Simulation summary

Formula	Space group	Case	Functional	Remark	Result
ScV3As5	P-62m, #189	-	revPBE	-	magnetization M 0.3 Bohr magnetons per atom
ordered Hf0.5Ti0.5Ge	Pmma, #51	-1.2% [001] uniaxial strain	PBEsol	doubtful	elastic strain energy 0.861 meV atom⁻¹